BCl3 adsorbed on Ir(111), with a quarter layer of O in fcc hollows (2×2), coverage 0.98 per nm², intact by r2SCAN+rVV10 (remark: not checked against measurements; partly dissociated, with a bond stretched by over 18%; a bond of the surface opens) -> adsorption energy (negative if bound) -2.20 eV
ZrCl4 adsorbed on Si(100)-(2×1), with one OH and one H on each dimer, and every OH on the same side of the row, coverage 0.85 per nm², intact by CCSD(T)-corrected RPA+rSE//r2SCAN+rVV10 (remark: not checked against measurements) -> adsorption energy (negative if bound) -1.35 eV
BuSH adsorbed on bare Cu(111), coverage 1.14 per nm², intact by r2SCAN+rVV10 (remark: this method missed its lab check) -> adsorption energy (negative if bound) -1.14 eV
N2 adsorbed on the mixed cobalt/silicon-terminated (100) face of CoSi already covered with 9.4 SiCl species per square nanometer, surface cell area 1.17 nm² by r2SCAN+rVV10//rev-vdW-DF2 (remark: the same calculation in rev-vdW-DF2 missed its lab check on clean surfaces; the slab's lower magnetic state isn't used) -> adsorption energy (negative if bound) -0.10 eV
NiCp2 adsorbed on amorphous Al2O3 with 7.2 OH per nm², non-dissociative adsorption, θ = 0.90 nm⁻² by rev-vdW-DF2//r2SCAN+rVV10 (remark: not checked against measurements; one small patch, and a learned potential made the glass; the surface is metastable, as it has a lower form) -> adsorption energy (negative if bound) -0.76 eV
tBuCOOH adsorbed on amorphous SiO2 with 4.1 F per nm², non-dissociative adsorption, θ = 0.69 nm⁻² by ωB97M-V//r2SCAN+rVV10 (remark: not checked against measurements; one small patch, and a learned potential made the glass; the surface is metastable, as it has a lower form) -> adsorption energy (negative if bound) -0.72 eV
MoOCl4 adsorbed on the hydroxylated monoclinic HfO2 (-111) surface (2.3 terminal OH/nm² and 2.3 bridging OH/nm²), non-dissociative adsorption, θ = 0.76 nm⁻² by r2SCAN+rVV10 (remark: not checked against measurements; partly dissociated, with a bond stretched by over 18%; a bond of the surface opens) -> adsorption energy (negative if bound) -2.59 eV
Al(C2H5)2(EtCp) adsorbed on Al-terminated RuAl(100) by rev-vdW-DF2 (remark: this method missed its lab check) -> adsorption energy (negative if bound) -1.78 eV, formation energy (against Al(s), CH4(g) and H2(g)) 7.95 eV
Al(dmap)(CH3)2 adsorbed on Al-terminated θ-CuAl2(001) precovered with 10.9 O per nm², 1.83 nm² cell, dmap: 1-dimethylamino-2-propoxide by r2SCAN+rVV10//rev-vdW-DF2 (remark: the same calculation in rev-vdW-DF2 missed its lab check on clean surfaces; the surface itself rearranges; the layer rearranges into a lower form than its reference) -> adsorption energy (negative if bound) -3.13 eV, change in adsorption energy from the clean surface (positive if weaker) -1.34 eV
atomic H adsorbed on hydroxylated tetragonal SrTiO3(001), SrO-ended, with 3.3 OH that bridge two Sr and 3.3 lattice OH per nm², areal density of adsorbates: 0.83 nm⁻² by rev-vdW-DF2//r2SCAN+rVV10 (remark: not checked against measurements; a self-trapped state could be lower; the gap nearly closes, so it's sensitive to the cell and method; the real surface's reconstruction is left out; the surface is metastable, as it has a lower form) -> adsorption energy (negative if bound) -2.70 eV, adsorption energy (against half a free H2 molecule) -0.27 eV
SiMe3(NEt2) adsorbed on TiN(111), with a full layer of O in the places of the next N, non-dissociative adsorption, θ = 1.08 nm⁻² by r2SCAN+rVV10 (remark: not checked against measurements; an idealized termination; a bond of the surface opens) -> adsorption energy (negative if bound) -1.23 eV
SiBrCl3 adsorbed on the (131) surface of C54-phase TiSi2 with mixed Si/Ti termination (lattice parameters a < b < c) by optB88-vdW//rev-vdW-DF2 (remark: the same calculation in rev-vdW-DF2 missed its lab check) -> adsorption energy (negative if bound) -1.03 eV, formation energy (against HCl(g), SiH4(g), HBr(g) and H2(g)) -4.23 eV
Mo(C6H6)2 adsorbed on Mo(110) precovered with 11.4 O per nm², 1.75 nm² cell by RPBE//rev-vdW-DF2 (remark: the same calculation in rev-vdW-DF2 missed its lab check on clean surfaces; includes a transfer of charge that depends on the cell, and is probably overstated; the layer has a lower arrangement that the search missed) -> adsorption energy (negative if bound) -0.92 eV
Ta(NMe2)5 adsorbed on hydroxylated bixbyite Y2O3(111), with 3.1 bridging OH per nm², coverage 0.52 per nm², intact by HSE06-D3//r2SCAN+rVV10 (remark: not checked against measurements) -> adsorption energy (negative if bound) -1.49 eV
AlCl3 adsorbed on bare anatase TiO2(101), coverage 0.86 per nm², intact by r2SCAN+rVV10 (remark: not checked against measurements; counts from the monomer, though the vapour can be largely dimers) -> adsorption energy (negative if bound) -2.72 eV
HfCl4 adsorbed on bare diamond(100), with symmetric dimers (2×1), coverage 0.99 per nm², intact by RPBE-D3//r2SCAN+rVV10 (remark: the same calculation in r2SCAN+rVV10 missed its lab check) -> adsorption energy (negative if bound) -1.21 eV